At the DFT-PBEsol level, Ac3B6C3Ni4Rh2 (space group I4/mmm, No. 139) shows a ρ_calc of 9.07 g/cm^3, an E_compound − E_competing phases of 39 meV/atom and a density of states at the Fermi level of 0.27 per eV per atom. At the r²SCAN+rVV10 level, Rb2NiAl4Si2 (space group I4/mmm) shows a ρ_calc of 3.30 g/cm^3, an E_compound − E_competing phases of 31 meV/atom, a cohesive energy per atom of 3.69 eV per atom and a density of states at the Fermi level of 0.19 per eV per atom. According to DFT-r2SCAN, Ga5N7TiZn (space group Cm, No. 8) has a ρ_calc of 5.74 g/cm^3 and a cohesive energy per atom of 4.58 eV per atom. According to r²SCAN+rVV10, Cr2HfO8 (space group Cmcm, No. 63) has a ρ_calc of 3.95 g/cm^3, an E_compound − E_competing phases of 140 meV/atom and a cohesive energy per atom of 5.51 eV per atom. At the r²SCAN+rVV10 level, half-Heusler PdSbY shows a ρ_calc of 7.50 g/cm^3, an E_compound − E_competing phases of -130 meV/atom and a cohesive energy per atom of 5.10 eV per atom. According to DFT-r2SCAN, HfN2Sc (space group R-3m, No. 166) has a ρ_calc of 9.10 g/cm^3, a cohesive energy per atom of 7.10 eV per atom and a density of states at the Fermi level of 0.22 per eV per atom. At the DFT (LDA) level, SrNi3Rh3As4 (space group P-6m2) shows a ρ_calc of 9.24 g/cm^3 and a density of states at the Fermi level of 0.41 per eV per atom. At the DFT-r2SCAN level, CeLaO2 (space group R-3m, No. 166) shows a ρ_calc of 7.85 g/cm^3, an E_compound − E_competing phases of 0 meV/atom, a cohesive energy per atom of 6.47 eV per atom and a density of states at the Fermi level of 0.53 per eV per atom. According to r²SCAN+rVV10, K2S4SbSeV (space group Pnma, No. 62) has a ρ_calc of 3.03 g/cm^3, an E_compound − E_competing phases of 7 meV/atom and a cohesive energy per atom of 3.76 eV per atom. At the DFT-r2SCAN level, La2Ir (space group R-3m) shows a ρ_calc of 7.89 g/cm^3, an E_compound − E_competing phases of -19 meV/atom, a cohesive energy per atom of 5.68 eV per atom and a density of states at the Fermi level of 0.93 per eV per atom. At the DFT-PBEsol level, CaRh3Zn2 (space group P6/mmm, No. 191) shows a ρ_calc of 8.04 g/cm^3, an E_compound − E_competing phases of 93 meV/atom and a density of states at the Fermi level of 0.95 per eV per atom. At the r²SCAN+rVV10 level, tellurium disulfide (space group P-3, No. 147) shows a ρ_calc of 4.16 g/cm^3, an E_compound − E_competing phases of 54 meV/atom and a cohesive energy per atom of 2.81 eV per atom. At the DFT-r2SCAN level, Ti8Ta4Sn5C8 (space group P-6m2) shows a ρ_calc of 8.51 g/cm^3, an E_compound − E_competing phases of -9 meV/atom, a cohesive energy per atom of 6.64 eV per atom and a density of states at the Fermi level of 0.37 per eV per atom. According to r²SCAN+rVV10, Bi2O8ScY (space group P2/c, No. 13) has a ρ_calc of 7.40 g/cm^3, an E_compound − E_competing phases of 32 meV/atom and a cohesive energy per atom of 5.26 eV per atom. According to DFT-r2SCAN, F8LiMg2Rh (space group P-421m, No. 113) has a ρ_calc of 3.90 g/cm^3 and a cohesive energy per atom of 4.49 eV per atom. According to DFT-r2SCAN, Cu3Ga (space group Fm-3m, No. 225) has a ρ_calc of 8.91 g/cm^3, an E_compound − E_competing phases of 20 meV/atom, a cohesive energy per atom of 3.71 eV per atom and a density of states at the Fermi level of 0.26 per eV per atom. At the r²SCAN+rVV10 level, α-lanthanum disulphide (space group P21/c, No. 14) shows a ρ_calc of 4.88 g/cm^3, an E_compound − E_competing phases of -12 meV/atom and a cohesive energy per atom of 5.64 eV per atom. Measurements on LaS2 (cubic) find a density of 4.83 g/cm³. Measurements on LaS2 (phase not stated) find a cohesive energy of 377.81 kcal/mol. At the DFT-r2SCAN level, Ge3Zr5 (space group Pnma, No. 62) shows a ρ_calc of 6.94 g/cm^3, an E_compound − E_competing phases of 46 meV/atom, a cohesive energy per atom of 5.84 eV per atom and a density of states at the Fermi level of 0.47 per eV per atom. Experimentally, Ge3Zr5 (Mn5Si3 type, P63/mcm) has a density of 7.29 g/cm³ (x-ray density). At the DFT-HSE06 level, Ba12Sr4Ca7Mo8O45(BO3) (space group Cm) shows a ρ_calc of 5.48 g/cm^3 and an E_compound − E_competing phases of 35 meV/atom. According to r²SCAN+rVV10, Bi2In13Se21 (space group P-3, No. 147) has a ρ_calc of 6.33 g/cm^3, an E_compound − E_competing phases of 13 meV/atom, a cohesive energy per atom of 3.30 eV per atom and a density of states at the Fermi level of 0.18 per eV per atom. According to DFT-r2SCAN, CaY3Si4 (space group Pmmn) has a ρ_calc of 3.93 g/cm^3, an E_compound − E_competing phases of 3 meV/atom, a cohesive energy per atom of 4.96 eV per atom and a density of states at the Fermi level of 0.45 per eV per atom. According to DFT-r2SCAN, Ru2TaZn (space group Fm-3m, No. 225) has a ρ_calc of 12.86 g/cm^3, an E_compound − E_competing phases of 8 meV/atom, a cohesive energy per atom of 5.90 eV per atom and a density of states at the Fermi level of 0.83 per eV per atom. According to DFT-r2SCAN, C3N4Ti8 (space group I4/mmm, No. 139) has a ρ_calc of 5.08 g/cm^3, an E_compound − E_competing phases of 15 meV/atom, a cohesive energy per atom of 6.81 eV per atom and a density of states at the Fermi level of 0.25 per eV per atom. At the MS2 level, Al3IrPt5Zn3 (space group P3m1, No. 156) shows a ρ_calc of 14.40 g/cm^3 and a density of states at the Fermi level of 0.36 per eV per atom.